With DFT (PBEsol), we obtain for Pb2SSe [P3m1] a directionally averaged hole effective mass (harmonic mean) of 0.258 m0, an elastic modulus C11 of 55.17 GPa, an elastic modulus C12 of 57.39 GPa, an elastic modulus C13 of 10.43 GPa and an elastic modulus C33 of 72.37 GPa.

Calculations on HgGa2S4 [Aem2] with r2SCAN meta-GGA (remark: doubtful) yield a directionally averaged hole effective mass (harmonic mean) of 0.934 m0.

With DFT (PBE), we obtain for CdHgZn2S4 [P3m1] (under 2 GPa) a directionally averaged hole effective mass (harmonic mean) of 0.326 m0.

With WC, we obtain for Mg3STe2 [P-3m1] a directionally averaged hole effective mass (harmonic mean) of 0.323 m0.